Calculated properties

Within PBEsol at r2SCAN's lattice, the C–Zn complex (C(Al)–Zn(Al)) in α-aluminium oxide in R-3c (C1 geometry, q = 0) is found to have a mean separation of the defect's carbon atom from 3 neighbouring oxygen atoms of 1.299 Å.
Within PBEsol at r2SCAN's lattice, the C–vacancy complex (C(Si)–V(O)) in quartz (silicon dioxide) in P3_221 (C1 geometry, q = +2) (remark: further local modes may be missing) is found to have a mean separation of the defect's carbon atom from 3 neighbouring oxygen atoms of 1.286 Å.